Ti6Fe2Co3Ir [I4mm] (under biaxial strain of -4.5% in the (110) plane) was studied in DFT (r2SCAN), where its density of states within about 0.4 eV of the Fermi energy equals 0.584 states/eV per atom, its spin polarization ratio near the Fermi energy equals 51.93 % and its maximum atom-resolved spin moment equals 1.404 Bohr magnetons.
Ru5Co2 [C2/m] (spins 120° spiral) was studied in DFT (LDA), where its density of states within about 0.4 eV of the Fermi energy equals 1.359 states/eV per atom, its maximum atom-resolved spin moment equals 0.469 Bohr magnetons and its E − E(parallel-spin start) equals 74.96 meV per Co atom.
Within DFT (PBEsol), PuTl3 [Pm-3m] (ε_biax = +4.5% in the (111) plane, all other strains zero) is found to have a density of states within about 0.4 eV of the Fermi energy of 1.972 states/eV per atom and a ⟨σ∥⟩ (tension positive) of 4.510 GPa.
MgRh4Al3 [P4/mmm] was studied in DFT (PBEsol), where its density of states within about 0.4 eV of the Fermi energy equals 0.192 states/eV per atom.
Within hybrid DFT (HSE06), CoNi2Ag3Al6 [Pm] is found to have a density of states within about 0.4 eV of the Fermi energy of 0.203 states/eV per atom, a spin polarization ratio near the Fermi energy of -14.70 % and a maximum atom-resolved spin moment of 1.528 Bohr magnetons.
Within PBEsol+D3(BJ), In3AsSb2 [P-3m1] (P-3m1 atomic arrangement with 17% mixed pairs) is found to have a density of states within about 0.4 eV of the Fermi energy of 0.540 states/eV per atom.
Within DFT (r2SCAN), ordered In0.75Al0.25Sb [P-1] (C2/m atomic arrangement with 42% mixed pairs) is found to have a density of states within about 0.4 eV of the Fermi energy of 0.526 states/eV per atom.
Within DFT (r2SCAN), Zr3NbGa2C2 [P3m1] is found to have a density of states within about 0.4 eV of the Fermi energy of 0.339 states/eV per atom.
Within DFT (PBEsol), Ti2Nb2CrN5 [R-3m] (R-3m atomic arrangement with 43% mixed pairs) is found to have a density of states within about 0.4 eV of the Fermi energy of 0.435 states/eV per atom, a spin polarization ratio near the Fermi energy of -0.69 %, a maximum atom-resolved spin moment of 2.065 Bohr magnetons and an energy per atom referenced to the R-3m-ordered phase with 29% unlike pairs of -3.213 meV atom⁻¹.
Fe3In4 [C2/m] (at 16 gigapascals) was studied in DFT (PBEsol), where its density of states within about 0.4 eV of the Fermi energy equals 0.805 states/eV per atom and its maximum atom-resolved spin moment equals 1.745 Bohr magnetons.
PtNi7Si8 [Cm] was studied in DFT (r2SCAN), where its density of states within about 0.4 eV of the Fermi energy equals 0.273 states/eV per atom.
Within hybrid DFT (HSE06), Ni6CuAgGa4 [I4/mmm] (ε_biax = +3% in the (100) plane, all other strains zero) is found to have a density of states within about 0.4 eV of the Fermi energy of 0.342 states/eV per atom, a total energy per atom referenced to zero strain of 21.92 meV atom⁻¹ and a ⟨σ∥⟩ (tension positive) of 8.699 GPa.
Within DFT (r2SCAN), AlTeS [P21/c] (+3% shear strain between [010] and [001]) (remark: doubtful) is found to have a density of states within about 0.4 eV of the Fermi energy of 0.197 states/eV per atom.
Ti4ZnRh [P4/nmm] (at 8 gigapascals) was studied in vdW-DF-cx, where its density of states within about 0.4 eV of the Fermi energy equals 0.705 states/eV per atom.
MgZrIrCo [F-43m] was studied in DFT (PBEsol), where its density of states within about 0.4 eV of the Fermi energy equals 0.489 states/eV per atom.
Within optPBE-vdW, Ta6Al7 [R-3m] is found to have a density of states within about 0.4 eV of the Fermi energy of 0.608 states/eV per atom.